The N-S pair (NSi–SSi) in diamond cubic elemental silicon (space group Fd-3m, cubic) (charge +1, atom: S with 3 Si at 2.31 Å, part of the defect) was studied in PBEsol ΔSCF on r²SCAN geometries (remark: such values missed their lab check, which had only other elements; one k-point can split like atoms by about 0.3 eV; less sure, as charge may have moved towards the hole), where its core-level S 2p binding-energy shift (relative to S on Si's site at charge 0) equals 0.41 eV.
The S-vacancy pair (SO–VO) in monoclinic hafnium(IV) oxide (charge 0, on the O site with 3 Hf at 2.04 to 2.14 Å, atom: S with 5 Hf at 2.36 to 3.21 Å and 7 O at 2.68 to 2.96 Å, part of the defect) was studied in r²SCAN ΔSCF (remark: such values missed their lab check, which had only other elements), where its core-level S 2p binding-energy shift (relative to S on O's site at charge 0) equals 0.09 eV, its initial-state part of the S 2p shift (relative to S on O's site at charge 0) equals 0.19 eV and its final-state (screening) part of the S 2p shift (relative to S on O's site at charge 0) equals -0.10 eV.
The Mg-S pair (MgSi–SO) in α-quartz silicon(IV) oxide (charge 0, atom: S with 1 O at 1.74 Å and 1 Si at 2.16 Å, part of the defect) was studied in HSE06 ΔSCF on r²SCAN geometries (remark: such values missed their lab check, which had only other elements), where its core-level S 2p binding-energy shift (relative to S on O's site at charge 0) equals 1.79 eV.
Within HSE06 ΔSCF on r²SCAN geometries, the Cl-vacancy pair (ClS–VS) in 2H-tungsten(IV) sulfide (space group P6_3/mmc, hexagonal) (2H polytype, at the measured lattice, charge +1, atom: S with 3 W at 2.39 to 2.41 Å, 3.1 Å from the defect) (remark: such values missed their lab check, which had only other elements) is found to have a core-level S 2p binding-energy shift (relative to the perfect crystal) of 0.55 eV.
F on S's site in 2H-MoS2 (space group P63/mmc) (2H polytype, at the measured lattice, charge +1, atom: S with 3 Mo at 2.38 to 2.41 Å, 4.2 Å from the defect) was studied in HSE06 ΔSCF on r²SCAN geometries (remark: such values missed their lab check, which had only other elements), where its core-level S 2p binding-energy shift (relative to the perfect crystal) equals 0.53 eV.
Within HSE06 ΔSCF on r²SCAN geometries, the S-Sn pair (SO–SnZn) in zincite (zinc monoxide) (charge +2, atom: S with 3 Zn at 2.28 to 2.29 Å and 1 Sn at 2.41 Å, part of the defect) (remark: such values missed their lab check, which had only other elements) is found to have a core-level S 2p binding-energy shift (relative to S on O's site at charge 0) of 1.40 eV.
An S atom (bonded to 1 O at 1.53 Å and 3 Mo at 2.37 to 2.39 Å; 1.5 Å from the defect's centre; 1.3 Å into the monolayer MoS2 from the interface) at an O dangling bond (backed by one Al) (charge +1; 0.2 Å into the amorphous Al2O3 from the interface) in a stack of monolayer MoS2 capped with amorphous Al2O3 was studied in PBEsol ΔSCF on HSE06+D3(BJ) geometries (remark: atoms' shifts narrowly missed their lab check; one small model of the interface; atoms move off their sites), where its core-level S 2p binding-energy shift (relative to the same atom without the defect) equals 2.61 eV, its initial-state part of the S 2p shift (relative to the same atom without the defect) equals 2.49 eV and its final-state (screening) part of the S 2p shift (relative to the same atom without the defect) equals 0.12 eV.